dissociation of adsorbed H₂ into 2 H adatoms on Mo(321) with SiCl preadsorbed at 5.4 nm⁻², surface cell area 1.11 nm²
functional: harmonic transition-state theory on RPBE//rev-vdW-DF2
remark: the layer is metastable
base-10 logarithm of the reaction probability per incident gas molecule at 300 °C, if not blocked by the layer: -2.2

neutral complex [MoCl₂(OH)(H₂O)₃] in water, S = 3/2 state in an octahedral environment
functional: ωB97M-V/SMD//B3LYP-D4 with 12 explicit outer waters
summed IAO partial charge of the outer waters: 0.17 e

gaseous RuH(PF3)2, name: hydridobis(trifluorophosphine)ruthenium
functional: r²SCAN-D4//ωB97X-D3(BJ)
remark: not checked against measurements
IE_v: 7.69 eV
first adiabatic ionization energy: 7.11 eV
vertical electron affinity (VEA): 1.35 eV
AEA: 2.18 eV
vertical detachment energy of the anion: 2.80 eV

the reaction TaF5(g) + 5 AlCl3(g) + 5/2 H2(g) → Ta(s) + 5 AlCl2F(g) + 5 HCl(g)
functional: ωB97M-V with measured sublimation enthalpies
remark: this method missed its lab check
change in enthalpy on reaction, ΔH, at 298 K: 3.77 eV

pristine W(110), reaction Hf(NMe2)4 → C8H23HfN4* + H* (by C-H scission; Hf(NMe2)4 = tetrakis(dimethylamido)hafnium) at a full inhibitor layer of hexamethyldisilazane (bound by SiMe3(NHSiMe3) → Si2C6H18N* + ½ H2; 2.0 per nm²), 10 Pa gas pressure, 1.48 nm² cell
functional: transition-state theory on optB88-vdW//r²SCAN+rVV10
remark: not checked against measurements; a product has no bond to the surface, and might desorb; an unconfirmed saddle; assumes that the H is carried off; the inhibitors move aside, over an unknown barrier; with estimated vibrations
log10 of net reaction events per site per second at 150 °C, disregarding competing reactions: -10.6
log10 of net reaction events per site per second at 250 °C, disregarding competing reactions: -9.9
log10 of net reaction events per site per second at 350 °C, disregarding competing reactions: -9.4

isolated neutral La–Hg atom pair, lowest state found, referenced to the free atoms
functional: scalar-relativistic Hartree-Fock
remark: not checked against measurements
pair potential V(r) at r = 0.4 Å: 9407.3 eV
pair potential V(r) at r = 0.45 Å: 6600.8 eV
pair potential V(r) at r = 0.5 Å: 4789.0 eV
pair potential V(r) at r = 0.6 Å: 2661.3 eV
pair potential V(r) at r = 0.7 Å: 1541.0 eV
pair potential V(r) at r = 0.8 Å: 940.1 eV

CsC8 [P6/mmm], r2SCAN structure
functional: DFT (PBEsol)
product of bulk resistivity and electron mean free path for current along a, with constant mean free path: 15.3 ×10⁻¹⁶ Ω m²
(ρ₀λ)_c, constant mean free path: 195 ×10⁻¹⁶ Ω m²
ρλ product (constant mean free path, from the direction-averaged conductivity): 22.1 ×10⁻¹⁶ Ω m²

antipolar orthorhombic (Pbca) ZrO2 with Al on 12.5% of the cation sites, Ti on 6.25% of the cation sites and compensating vacancies on 3.12% of the O sites, stress-free, one quasi-random Zr26Al4Ti2O62 cell
functional: DFT (r2SCAN)
remark: not checked against measurements
relative energy with respect to the ferroelectric Pca2_1 phase: 25.7 meV per formula unit

Cu₂O(100) with 5.6 bridging OH per 100 Å² (model for the native oxide on copper), reaction HfCl4 → HfCl3* + Cl* at a full inhibitor layer of butanethiol (bound by BuSH + OH* → C4H9S* + H2O; 5.6 per nm²), 1.43 nm² supercell
functional: r²SCAN+rVV10
remark: not checked against measurements; from a constrained structure, not a true saddle
apparent activation energy relative to the separated reactants: 3.22 eV
Ea from the adsorbed state: 3.55 eV
shift of the transition-state energy by the inhibitor, inhibited less uninhibited surface, each at its best site: 4.45 eV

gas-phase ion-pair formation e⁻ + ZnH(NEtMe) → Zn(NEtMe)⁺ + H⁻ + e⁻
functional: B2GP-PLYP-D3(BJ)//ωB97X-D3(BJ)
remark: not checked against measurements
0 K thermochemical threshold energy: 10.07 eV

ZrO₂ with the monoclinic P21/c structure and dual cation substitution by Ga (6.25%) and Ta (6.25%), no applied stress, one SQS realization with cell contents Zr₂₈Ga₂Ta₂O₆₄
functional: HSE06 on r²SCAN+rVV10 geometries
remark: not checked against measurements
relative energy with respect to the ferroelectric Pca2_1 phase: -59.2 meV per formula unit

superlattice of alternating rutile TiO₂ and SnO₂ layers in the (001) orientation, 7 and 1 cation planes in turn, stress-free, space group Pmna
functional: DFT (PBEsol)
remark: not checked against measurements
softest optical mode frequency at Γ (48 atoms per cell, LO-TO splitting not included): 38 cm⁻¹
frequency of the hardest optical Γ mode in the 48-atom cell with no LO-TO correction: 788 cm⁻¹